| formula | case | theory | average Ge–O_alc distance [angstrom] | Ge–O(ligand carboxyl) bond distance (mean) [angstrom] | average Ge–O distance to the hydroxo ligands [angstrom] | total number of HBs donated to the outer solvating waters | number of HOH···solute hydrogen bonds from the outer waters |
|---|---|---|---|---|---|---|---|
| [Ge(C₄H₃O₅)(OH)₃]²⁻ anion in water | trigonal bipyramidal, singlet, ligand bound by 1 alcohol O and 1 carboxyl O; ligand, in any protonation state: L-malate | B3LYP-D4/C-PCM with 12 explicit outer waters | 1.832 | 2.063 | 1.807 | 2 | 9 |